DFT results

With r²SCAN, we obtain for one bromine atom introduced into the amorphous TaN structure (in one cell, at the most stable site, with nearby atoms Ta 2.63, Ta 2.70, Ta 2.70, N 2.72, N 2.76, N 2.95, N 2.99, Ta 3.12 Å away) (remark: a most stable site has a host atom moved to another place, and a lower one may have been missed; a learned potential made the glass) a Bader charge of Br of -0.56 e, a rough partial volume of Br of 17.4 Å³ and a largest displacement of a host atom (one of N) of 4.32 Å. Calculations on the V_Si–Br complex in TiSi (space group Pnma, orthorhombic) (5 Ti and 2 Si around the bromine atom) with r²SCAN yield a Bader charge of Br of -0.91 e and a Bader volume of Br of 19.5 Å³. Calculations on a Br atom (bonded to Ti, and to Ru of the surface) of intact adsorbed TiBr4 on O-precovered Ru(0001) (0.25 ML, hcp sites, 2×2) (at a coverage of 0.99/nm²) with r2SCAN on r2SCAN+rVV10 geometries (remark: partly dissociated, with a bond stretched by over 18%; at best metastable, as a reacted form is lower; a bond of the surface opens) yield a Bader charge of Br (ground state) of -0.47 e, a Bader charge of Br (with the core hole, counting its charge) of 0.03 e and an adsorbate's gain of Bader electrons with the core hole (which overstates the charge transfer) of 0.67.